tetragonal SrTiO₃ (I4/mcm), Ru-on-Ti substitution (Ru_Ti), charge -1, spin 1/2, about C4h symmetry, nucleus: Ti with 6 O at 1.90 to 1.99 Å, 3.88 Å from the atom with the most spin, mean of 4 alike by HSE (remark: not checked against measurements; some of the distortion may be the host's own; the sign means little, as η is near 1) => quadrupole coupling constant eQV_zz/h for titanium-47 5.56 MHz, EFG asymmetry parameter η 0.91
rutile (TiO₂), Re-on-Ti substitution (Re_Ti), charge 0, spin 3/2, about D2h symmetry, nucleus: Ti with 6 O at 1.93 to 1.99 Å, 3.57 Å from the atom with the most spin, mean of 4 alike by HSE (remark: not checked against measurements) => quadrupole coupling constant eQV_zz/h for titanium-47 -15.6 MHz, EFG asymmetry parameter η 0.06